DFT results

crystal & system & method & remark & d_min(O–Si), adsorbate O to surface Si [angstrom] & intramolecular O–H bond length of the adsorbed species [angstrom] \\
\hline
OH* on Co/Si-terminated CoSi(100) with Si* preadsorbed at 15.4 nm⁻² & A = 1.17 nm² & rev-vdW-DF2 & the surface itself rearranges & 1.66 & 0.97 \\